| Compound | Space group | Case | Method | Remark | Result |
|---|---|---|---|---|---|
| LuSn2 | - | (001) film, about 8 Å thick, with Sc for the outermost Lu | GGA-PBEsol | - | average nearest-neighbor distance 2.978 Å; z_max − z_min of the atomic positions 6.631 Å; shortest interatomic distance between a substituted site and the remainder of the film 2.946 Å |
| HfTiN | P3m1 | (11-20) surface, 9.3 Å film | r²SCAN | - | average nearest-neighbor distance 2.076 Å; geometric slab thickness excluding atomic radii 7.856 Å; shortest nearest-neighbor distance 1.935 Å |
| Cs2UO4(100) surface | I4/mmm | 6.5 Å thick film | HSE | - | average nearest-neighbor distance 2.280 Å; geometric slab thickness excluding atomic radii 4.464 Å; shortest nearest-neighbor distance 1.833 Å |
| Mg2NiAg(110) surface | Fm-3m | 8.9 Å thick film | r²SCAN | - | average nearest-neighbor distance 2.682 Å; geometric slab thickness excluding atomic radii 7.024 Å; shortest nearest-neighbor distance 2.586 Å |
| Zr3Ru2NiGa3(10-10) surface | P-62m | 12.3 Å thick film | r²SCAN | - | average nearest-neighbor distance 2.592 Å; geometric slab thickness excluding atomic radii 10.66 Å; shortest nearest-neighbor distance 2.469 Å |
| ErFe2B2(100) surface | I4/mmm | 7.1 Å thick film | GGA-PBEsol | - | average nearest-neighbor distance 2.061 Å; geometric slab thickness excluding atomic radii 5.159 Å; shortest nearest-neighbor distance 1.760 Å |
| YScAuAg(110) surface | F-43m | 4.9 Å thick film | r²SCAN | - | average nearest-neighbor distance 2.776 Å; geometric slab thickness excluding atomic radii 2.954 Å; shortest nearest-neighbor distance 2.700 Å |
| KAg2 | P63/mmc | (10-10) surface, 9.9 Å film | r²SCAN | - | average nearest-neighbor distance 3.004 Å; geometric slab thickness excluding atomic radii 9.353 Å; shortest nearest-neighbor distance 2.747 Å |
| Y3Pd2Ga3Ge(10-10) surface | P-62m | 12.7 Å thick film | r²SCAN | - | average nearest-neighbor distance 2.748 Å; geometric slab thickness excluding atomic radii 11.25 Å; shortest nearest-neighbor distance 2.628 Å |
| GeAs2 | Pbam | sheet, 2-layer-thick film | r²SCAN+D3(BJ) | - | average nearest-neighbor distance 2.444 Å; z_max − z_min of the atomic positions 13.54 Å; average interlayer distance d 7.440 Å |
| ordered Sr0.375Ca0.625(11-20) surface | R-3m | 6.0 Å thick film | r²SCAN | - | average nearest-neighbor distance 3.870 Å; geometric slab thickness excluding atomic radii 4.464 Å; shortest nearest-neighbor distance 3.593 Å |
| BaV2F12 | P1 | sheet, 2 layers | r²SCAN+D3(BJ) | - | average nearest-neighbor distance 1.840 Å; z_max − z_min of the atomic positions 17.24 Å; average interlayer distance d 9.485 Å |
| MnFe2Ga(110) surface | Fm-3m | 6.0 Å thick film | GGA-PBEsol | not the ground state | average nearest-neighbor distance 2.392 Å; geometric slab thickness excluding atomic radii 4.431 Å; shortest nearest-neighbor distance 2.354 Å |
| NiAl2(100) surface | I4/mmm | 10.0 Å thick film | r²SCAN | - | average nearest-neighbor distance 2.392 Å; geometric slab thickness excluding atomic radii 8.562 Å; shortest nearest-neighbor distance 2.306 Å |
| MoSSe | Pmmn | sheet, 4 layers | HSE06+D3 | - | average nearest-neighbor distance 2.421 Å; z_max − z_min of the atomic positions 22.63 Å; average interlayer distance d 6.428 Å |
| HfRuPdGa(100) surface | I-4m2 | 4.2 Å thick film | r²SCAN | - | average nearest-neighbor distance 2.578 Å; geometric slab thickness excluding atomic radii 2.556 Å; shortest nearest-neighbor distance 2.568 Å |
| Mo4Rh5Zn(101) surface | P4/mmm | 8.1 Å thick film | r²SCAN | - | average nearest-neighbor distance 2.585 Å; geometric slab thickness excluding atomic radii 7.448 Å; shortest nearest-neighbor distance 2.481 Å |
| AuSb2S2 | P21/m | sheet, 2-layer-thick film | r²SCAN+rVV10 | - | average nearest-neighbor distance 2.490 Å; z_max − z_min of the atomic positions 16.31 Å; average interlayer distance d 8.306 Å |
| Ta3Mo(001) surface | Pmma | 9.2 Å thick film | r²SCAN | - | average nearest-neighbor distance 2.739 Å; geometric slab thickness excluding atomic radii 6.807 Å; shortest nearest-neighbor distance 2.684 Å |
| Cd3S2Te | Fdd2 | (010) surface, 12.8 Å film | HSE | - | average nearest-neighbor distance 2.562 Å; geometric slab thickness excluding atomic radii 11.35 Å; shortest nearest-neighbor distance 2.462 Å |
| SrCa2Zn2Ga2(11-20) surface | R-3m | 11.2 Å thick film | r²SCAN | - | average nearest-neighbor distance 2.773 Å; geometric slab thickness excluding atomic radii 9.507 Å; shortest nearest-neighbor distance 2.475 Å |
| YScGe2 | Pmc21 | (010) surface, 11.1 Å film | r²SCAN | - | average nearest-neighbor distance 2.718 Å; geometric slab thickness excluding atomic radii 9.900 Å; shortest nearest-neighbor distance 2.554 Å |
| Ta5Fe | P4/mmm | (101) surface, 6.0 Å film | r²SCAN | - | average nearest-neighbor distance 2.658 Å; geometric slab thickness excluding atomic radii 5.075 Å; shortest nearest-neighbor distance 2.526 Å |
| La2SbSe(11-20) surface | R-3m | 4.4 Å thick film | r²SCAN | - | average nearest-neighbor distance 2.944 Å; geometric slab thickness excluding atomic radii 2.776 Å; shortest nearest-neighbor distance 2.895 Å |